Crystal	Symmetry	Functional	Remark	Result	experiment
Li4Eu3GeAs2	R-3m, rhombohedral	r²SCAN+rVV10	the magnetic order is undecided	largest atomic moment 6.90 μB; magnetisation 0.00 T; size of the spin polarisation at Fermi level 0.0 %; lead of parallel spins over the best other order -4 meV per magnetic atom	-
CsRuO3	P6_3/mmc, hexagonal	DFT-HSE06	-	largest atomic moment 1.45 μB; magnetisation 0.00 T	-
CuMnSeI	P4/nmm, tetragonal	r²SCAN+rVV10	-	largest atomic moment 4.04 μB; magnetisation 0.00 T; lead of parallel spins over the best other order -446 meV per magnetic atom	-
KCuGaF6	P-42_1m, tetragonal	HSE06+D3	-	largest atomic moment 0.82 μB; magnetisation 0.00 T; lead of parallel spins over the best other order -65 meV per magnetic atom	-
ThFeAl	I41md	DFT-r2SCAN	-	largest atomic moment 2.59 μB; magnetisation 0.00 T; size of the spin polarisation at Fermi level 0.0 %; lead of parallel spins over the best other order -89.1 meV per magnetic atom	-
TiV3	Fm-3m, cubic	DFT-PBE	-	largest atomic moment 0.35 μB; magnetisation 0.00 T; size of the spin polarisation at Fermi level 0.0 %; lead of parallel spins over the best other order -1 meV per magnetic atom	-
ZnMnO3	R3c, rhombohedral	DFT-PBE	-	largest atomic moment 2.32 μB; magnetisation 0.00 T; lead of parallel spins over the best other order -17 meV per magnetic atom	-
alpha-AgF2	-	rev-vdW-DF2	-	largest atomic moment 0.32 μB; magnetisation 0.00 T; lead of parallel spins over the best other order -13 meV per magnetic atom	ordered moment = 0.66 μB (orthorhombic, for Ag, 4.2 K)
La2EuMg3	P-3m1, trigonal	DFT-r2SCAN	-	largest atomic moment 6.99 μB; magnetisation 0.00 T; size of the spin polarisation at Fermi level 0.0 %; lead of parallel spins over the best other order -4 meV per magnetic atom	-
Sr2La2CoN4	I4/mmm, tetragonal	DFT-r2SCAN	-	largest atomic moment 2.05 μB; magnetisation 0.00 T; lead of parallel spins over the best other order -3 meV per magnetic atom	-
RbKMo2F6	I422	r²SCAN+U	-	largest atomic moment 2.22 μB; magnetisation 0.00 T; lead of parallel spins over the best other order -17.2 meV per magnetic atom	-
CsLa2Ni2Se2	R-3m, rhombohedral	r²SCAN+rVV10	-	largest atomic moment 0.15 μB; magnetisation 0.00 T; size of the spin polarisation at Fermi level 0.0 %; lead of parallel spins over the best other order 0.0 meV per magnetic atom	-